| crystal | symmetry | case | theory | computed widest gap near the Fermi level [eV] | computed gap between filled and empty levels [eV] |
|---|---|---|---|---|---|
| magnesium carbide (Mg2C3) | C2/m | substitutional Pb on the Mg site, x_Pb = 12.5% | HSE12 | 1.798 | 1.798 |